Formula, Space group, Method, Result
C14H12CaN2O10, P-1, HSE06 hybrid DFT, calculated minimum direct energy gap 3.74 eV; calculated energy gap including spin-orbit interaction 3.74 eV
Cd(CH4N2S)2(SCN)2·2H2O, P-1, HSE06 hybrid DFT, calculated minimum direct energy gap 4.83 eV; calculated energy gap including spin-orbit interaction 4.73 eV
RuSiON5H12F7, Pc, HSE06 hybrid DFT, calculated minimum direct energy gap 4.66 eV; calculated energy gap including spin-orbit interaction 4.62 eV
AuInS2, R-3m, HSE06 hybrid DFT, calculated minimum direct energy gap 2.06 eV; calculated energy gap including spin-orbit interaction 1.81 eV; calculated spin-orbit-corrected direct band-gap energy 1.95 eV
Tl2NiCl2F2, C2/m, r2SCAN+U+rVV10, calculated minimum direct energy gap 3.24 eV; calculated energy gap including spin-orbit interaction 3.19 eV
Rb2CaEuBi2, P-4m2, HSE06 hybrid DFT, calculated minimum direct energy gap 1.41 eV
C2H8CoMoN2O4, P21/c, HSE06 hybrid DFT, calculated minimum direct energy gap 3.83 eV
Sr2MgTeO6, C2/m, HSE06 hybrid DFT, calculated minimum direct energy gap 4.58 eV; calculated energy gap including spin-orbit interaction 4.59 eV; calculated spin-orbit-corrected direct band-gap energy 4.59 eV
RbTl2PaF8, I-4m2, HSE06 hybrid DFT, calculated minimum direct energy gap 4.90 eV; calculated energy gap including spin-orbit interaction 4.63 eV; calculated spin-orbit-corrected direct band-gap energy 4.70 eV
C3H9B3Cl9N3Si3, R3c, HSE06 hybrid DFT, calculated minimum direct energy gap 6.33 eV; calculated energy gap including spin-orbit interaction 6.32 eV
CaHf(BO3)2, R-3, HSE06 hybrid DFT, calculated minimum direct energy gap 6.99 eV; calculated energy gap including spin-orbit interaction 6.97 eV; calculated spin-orbit-corrected direct band-gap energy 6.97 eV
Tl2Rh2SnS6, P-31m, HSE06 hybrid DFT, calculated minimum direct energy gap 1.35 eV; calculated energy gap including spin-orbit interaction 0.98 eV; calculated spin-orbit-corrected direct band-gap energy 1.27 eV